DFT (PBE) run on Ta3B2As2 (space group P-6m2) finished: net magnetic moment μ = 0.00 μB/atom
DFT (PBEsol) run on NbFe2P2 (space group I4/mmm) finished: net magnetic moment μ = 0.00 μB/atom
DFT (r2SCAN) run on Sc2MgAl (space group Fm-3m) finished: E_f = -0.30 eV atom⁻¹
hybrid DFT (HSE06) run on K2Pt3S4 (space group Fddd) finished: computed band gap = 2.54 eV
DFT (r2SCAN) run on diaspore (aluminium oxyhydroxide) finished: density = 3.40 g/cm3, energy relative to the most stable decomposition products = -22 meV/atom [experiment: density 3.38 g/cm³ (diaspore, X-ray density from cell)]
r²SCAN+U run on Fe2W2O9 (space group I4/m) finished: computed band gap = 3.50 eV
r²SCAN+rVV10 run on RbCeSe2 (space group R-3m) finished: density = 4.84 g/cm3, cohesive energy (E_coh) = 4.66 eV atom⁻¹
DFT (PBE) run on Na2Cr2GeO6 (space group C2) finished: density = 4.25 g/cm3, energy relative to the most stable decomposition products = 0 meV/atom, cohesive energy (E_coh) = 4.86 eV atom⁻¹
GW (G0W0@r²SCAN) run on MgC2O4 (space group P21/c) finished: computed band gap = 7.08 eV
hybrid DFT (HSE06) run on LiGaI3 (space group P21/m) finished: computed band gap = 3.29 eV
DFT (r2SCAN) run on Ba3Pb4Te7 (space group R3) finished: high-frequency dielectric constant ε_∞ (r2SCAN) = 10.58
r²SCAN+U run on Ag3Ni2F7 (space group Amm2) finished: largest atom-resolved magnetic moment = 1.74 Bohr magnetons, saturation magnetic polarisation J_s = 0.00 T, energy advantage of parallel spin alignment over the best alternative arrangement = -5 meV per magnetic atom